At the DFT (r2SCAN) level, akimotoite (MgSiO3) (space group R-3) shows an average QTAIM atomic volume of Mg of 4.5 Å³, an average QTAIM atomic volume of Si of 2.5 Å³ and an average QTAIM atomic volume of O of 12.2 Å³.
According to r²SCAN+rVV10, Zn2CuCa2Sb3 (space group P63/mmc, hexagonal) has an average QTAIM atomic volume of Ca of 14.6 Å³, an average QTAIM atomic volume of Cu of 18.7 Å³, an average QTAIM atomic volume of Zn of 17.4 Å³ and an average QTAIM atomic volume of Sb of 37.2 Å³.